Calculated properties

## Nb3Ti3Ge4 (space group Amm2), neutral germanium vacancy (site 1 of 3), 40-atom cell, μi = μi(pure element)
DFT-PBEsol results
ΔEf: 3.20 eV

## NbMo6 (space group R-3), neutral Mo-on-Nb antisite, 35-atom cell, Nb-rich
DFT-PBEsol results
ΔEf: 0.28 eV